Simulation summary

* ordered In0.5Ga0.5Te, sheet: PBEsol+D3 effective mass of electrons 0.13 m_e
* CdGa2GeN4 (space group I-4), +1.5% biaxial strain in the (001) plane: WC effective mass of electrons 0.12 m_e
* AgLi4F5 (space group R-3m): r²SCAN effective mass of electrons 1.71 m_e
* cubic lanthanum aluminum oxide (space group Pm-3m), +2% uniaxial strain along [110], other dimensions held: SCAN effective mass of electrons 0.55 m_e
* Cd3SeTe2 (space group I-4m2), -3.6% uniaxial strain along [100]: PBE (remark: doubtful: the gap is so narrow that the bands may be inverted) effective mass of electrons 0.04 m_e
* Hg2ZnTe3 (space group C2), +2% biaxial strain in the (001) plane: RPBE+D3 effective mass of electrons 0.26 m_e
* TaBiCa2O6 (space group Pmm2): rev-vdW-DF2 effective mass of electrons 2.33 m_e
* TaAlYKO6 (space group P4mm): PBE (remark: doubtful) effective mass of electrons 0.42 m_e
* Bi2Te2S, sheet, +2% biaxial strain in its plane: GLLB-SC effective mass of electrons 0.11 m_e
* Ba2TiSnO6 (space group Pmm2): LAK effective mass of electrons 1.67 m_e
* SnTiSi2O8 (space group Immm), on the lattice of SnGeSi2O8: PBEsol (remark: doubtful) effective mass of electrons 1.90 m_e
* PbZnSSe (space group R3m): PBE effective mass of electrons 0.14 m_e
* ordered AlP0.5As0.5 (space group R3m): PBEsol effective mass of electrons 0.32 m_e
* K2CaC2O6 (space group R-3m): vdW-DF-cx effective mass of electrons 1.16 m_e
* sodium metaniobate (space group R3m), +0.8% uniaxial strain along [0001]: PBEsol effective mass of electrons 0.82 m_e
* Cs2CuBiF6 (space group Fm-3m): WC effective mass of electrons 0.81 m_e